Simulation summary

Compound & Space group & Theory & Result \\
\hline
iron scandium tantalum sulfide FeSc$_{2}$TaS$_{6}$ & Imma & r2SCAN+rVV10 & ρ 4.23 g/cm³; energy above the lowest-energy combination of other phases 73 meV per atom; cohesive energy E$_{c}$ 5.54 eV atom⁻¹; N(E$_{F}$) 0.09 per eV per atom \\
WMn & Pm-3m & r2SCAN & ρ 14.29 g/cm³; cohesive energy E$_{c}$ 5.33 eV atom⁻¹; N(E$_{F}$) 0.883 per eV per atom \\
lanthanum yttrium aluminum oxide LaYAl$_{2}$O$_{6}$ & R32 & r2SCAN & ρ 5.95 g/cm³; energy above the lowest-energy combination of other phases 32 meV per atom; cohesive energy E$_{c}$ 6.82 eV atom⁻¹ \\
Th$_{4}$Pt$_{4}$CdBi intermetallic & P4/m & r2SCAN & ρ 13.81 g/cm³; energy above the lowest-energy combination of other phases -12 meV per atom; cohesive energy E$_{c}$ 6.13 eV atom⁻¹; N(E$_{F}$) 0.53 per eV per atom \\